Calculations on an electron trapped by its own lattice distortion in monoclinic ordered Sc2Se0.5S2.5 (space group C2/m) with DFT-r2SCAN (remark: no self-trapped carrier was found) yield a trapping energy E_trap of 0.00 eV.